Calculated properties

D019 WIr3 [P6_3/mmc], arsenic incorporated on the tungsten sublattice (AsW), 1 in every 6 substituted / MS2 / density of states within about 0.4 eV of the Fermi level 0.554 states/eV per atom
intermetallic Fe6CoNi [R-3m], neutral antisite nickel on the iron sublattice (NiFe) (next to 3 Co, 4 Fe and 1 Ni), 32-atom host supercell / r2SCAN / density of states within about 0.4 eV of the Fermi level 0.551 states/eV per atom / spin polarisation near the Fermi level -48.98 % / net spin moment of the cell 74.53 μB / largest spin moment on one atom 3.020 μB
W2TiMoTe8 [P3m1], Sb substituting for Te (site 8 of 8), 1 in 24 / r2SCAN / density of states within about 0.4 eV of the Fermi level 0.318 states/eV per atom
intermetallic CaAgAl6 [P4/mmm], lead incorporated on the aluminum sublattice (PbAl) (4-fold site), 1 in every 24 substituted / HSE06 / density of states within about 0.4 eV of the Fermi level 0.229 states/eV per atom